{"compound": "low-cristobalite SiO₂(101) (single-silanol coverage: 4.9 nm⁻²)", "system": "band of the Ge-O stretch of OH bonded to Ge (mixed with the motion of the slab's own bonds; the lower in wavenumber of 2 such; one mode per cell) at the reacting site after the step Ge-O-H* + Hf(NMe2)4 → Ge-O-Hf(NMe2)3* + HNMe2 (earlier: GeCl4 binds at O-H and loses Cl as HCl, then H2O replaces the grafted group's Cl with OH, releasing HCl (three times)), cell area 1.6 nm²", "method": "r2SCAN+rVV10", "remark": "such values missed their lab check in r2SCAN+rVV10; the product may have lower forms; less sure, as it couples to atoms that were held", "harmonic frequency ω [cm^-1]": 710, "vibrational wavenumber in the harmonic approximation with hydrogen exchanged for deuterium [cm^-1]": 702}